| Formula | Space group | System | Theory | Remark | Result |
|---|---|---|---|---|---|
| rutile MgF2 | P42/mnm | As on F's site | DD-RSH-CAM | this charge state isn't settled | distance from the As atom to its nearest neighbour, F (charge +1) 1.88 Å; displacement of the As atom from the lattice site (charge +1) 0.89 Å; distance from the As atom to its nearest neighbour, Mg (charge 0) 2.35 Å; displacement of the As atom from the lattice site (charge 0) 0.18 Å; distance from the As atom to its nearest neighbour, Mg (charge -1) 2.39 Å; displacement of the As atom from the lattice site (charge -1) 0.89 Å |
| alpha-AlF3 | R-3c | arsenic interstitial (As_i) | DFT (r2SCAN) | the guest may have taken a host atom's site; this charge state isn't settled | distance from the As atom to its nearest neighbour, F (charge 0) 1.79 Å; distance from the As atom to its nearest neighbour, Al (charge -2) 2.28 Å |